{"formula": "Sc₃Ir₂Cu", "sg": "#123", "case": "Ir(Sc)[0] center (14-fold site), simulation box of 24 atoms", "xc": "HSE06 hybrid DFT", "DOS within ~0.4 eV of EF [states/eV per atom]": 0.345}